Simulation summary

GaP in P63mc, IDB*-type inversion domain boundary on the (10-10) plane
functional: HSE06 on r2SCAN geometries
remark: not checked against measurements
planar fault energy: 245 mJ/m²